{"formula": "monoclinic Ge3Si", "sg": "C2/m", "case": "(100) surface plane, H-terminated 19.5 Å slab", "xc": "MACE-MPA-0 (machine-learned potential)", "γ (relative to bulk and molecular H2) [J/m2]": 0.251}
{"formula": "hexagonal-diamond Ge", "sg": "P6_3/mmc", "case": "(10-11) surface plane, H-terminated 10.7 Å slab", "xc": "WC", "remark": "doubtful: it includes the strain energy of another functional's geometry", "γ (relative to bulk and molecular H2) [J/m2]": 0.277}
{"formula": "orthorhombic SiGe", "sg": "Amm2", "case": "(010) surface plane, H-terminated 13.9 Å slab", "xc": "MACE-MPA-0 (machine-learned potential)", "γ (relative to bulk and molecular H2) [J/m2]": 0.184}
{"formula": "2H-SiC", "sg": "P6_3mc", "case": "(10-10) surface plane, H-terminated 16.0 Å slab", "xc": "PET-OMat-S (machine-learned potential)", "γ (relative to bulk and molecular H2) [J/m2]": -0.148}